Simulation summary

| Formula | Symmetry | Theory | Remark | Result |
|---|---|---|---|---|
| Ca₂PdSe | R-3m, rhombohedral | WC | doubtful | hole eff. mass (directional harmonic avg.) 0.134 mₑ |
| InAlO₃ | R3c, rhombohedral | GGA-PBEsol | - | hole eff. mass (directional harmonic avg.) 2.681 mₑ; VRH shear modulus G 101.8 GPa; Young's modulus E in the Hill approximation 257.3 GPa; C11 376.3 GPa; C12 155.3 GPa |
| NaBiTe2 | R3m | GGA-PBEsol | - | hole eff. mass (directional harmonic avg.) 0.598 mₑ; VRH shear modulus G 12.78 GPa; Young's modulus E in the Hill approximation 33.56 GPa; C11 53.56 GPa; C12 19.87 GPa |
| Al₆P₅As | C222, orthorhombic | WC | - | hole eff. mass (directional harmonic avg.) 0.314 mₑ |
| KCdSbBrCl₅ | P1, triclinic | GGA-PBEsol | doubtful | hole eff. mass (directional harmonic avg.) 3.918 mₑ |
| lithium phosphate | I-42m, tetragonal | GAM | doubtful | hole eff. mass (directional harmonic avg.) 4.024 mₑ |
| Fr₃CsAt₄ | Im-3m, cubic | r²SCAN+D3(BJ)-ATM | - | hole eff. mass (directional harmonic avg.) 0.875 mₑ; highest phonon frequency at q = 0 for the cell used in the calculation 54.77 cm^-1; energy of mixing ΔE_mix (reference states: FrAt and CsAt, both in space group Pm-3m) 0.590 meV per atom |
| Cs2AgCl | R3m | GGA-PBEsol | - | hole eff. mass (directional harmonic avg.) 1.919 mₑ; VRH shear modulus G 4.00 GPa; Young's modulus E in the Hill approximation 10.59 GPa; C11 12.74 GPa; C12 7.80 GPa |
| cadmium stannate | C2/m, monoclinic | SCAN+rVV10 | - | hole eff. mass (directional harmonic avg.) 1.519 mₑ |
| Mg₅HgO₆ | Amm2, orthorhombic | r²SCAN | - | hole eff. mass (directional harmonic avg.) 1.728 mₑ |
| ordered Mg₀.₅Cd₀.₅SiSb₁.₅As₀.₅ | P1, triclinic | r²SCAN | - | hole eff. mass (directional harmonic avg.) 0.174 mₑ; highest phonon frequency at q = 0 for the cell used in the calculation 355.4 cm^-1; energy of mixing ΔE_mix (reference states: MgCdSi₂As₄ and MgCdSi₂Sb₄, both in space group I-4) 12.25 meV per atom |
| Cu₂MgSiS₄ | Pc, monoclinic | r²SCAN | doubtful | hole eff. mass (directional harmonic avg.) 1.040 mₑ |
| ordered Cs₀.₇₅Rb₀.₂₅PbI₃ | Pm, monoclinic | AM05 | - | hole eff. mass (directional harmonic avg.) 0.808 mₑ |
| CdZn3SeTe3 | Amm2 | r²SCAN | - | hole eff. mass (directional harmonic avg.) 0.246 mₑ |
| Cd₂SiTe₄ | I-42m, tetragonal | GAM | - | hole eff. mass (directional harmonic avg.) 0.564 mₑ; VRH shear modulus G 11.06 GPa; Young's modulus E in the Hill approximation 28.24 GPa; C11 32.40 GPa; C12 11.61 GPa |
| Rb₂PBr₅ | I4mm, tetragonal | BLYP+D3(BJ) | - | hole eff. mass (directional harmonic avg.) 1.626 mₑ; VRH shear modulus G 9.03 GPa; Young's modulus E in the Hill approximation 23.03 GPa; C11 27.95 GPa; C12 9.06 GPa |
| Li₂YSbTe₄ | P2/m, monoclinic | DFT-LDA | - | hole eff. mass (directional harmonic avg.) 0.190 mₑ |
| Mg5SSe4 | Immm | rVV10 | - | hole eff. mass (directional harmonic avg.) 0.583 mₑ |
| Cs2KRbAu4Se4 | Imm2 | r²SCAN+D3(BJ) | - | hole eff. mass (directional harmonic avg.) 0.868 mₑ |
| CaTlAlS₄ | Cmcm, orthorhombic | mTASK | doubtful | hole eff. mass (directional harmonic avg.) 1.457 mₑ |
| KNaLiSb | R3m, rhombohedral | TASK | doubtful | hole eff. mass (directional harmonic avg.) 0.626 mₑ |
| ordered Cs₀.₅K₀.₅O | C2/c, monoclinic | DFT-LDA | - | hole eff. mass (directional harmonic avg.) 3.495 mₑ |
| BaSrHf2O6 | R3 | r²SCAN | doubtful | hole eff. mass (directional harmonic avg.) 2.533 mₑ |
| BeCd4SSe4 | R3m | GGA-PBEsol | - | hole eff. mass (directional harmonic avg.) 0.238 mₑ |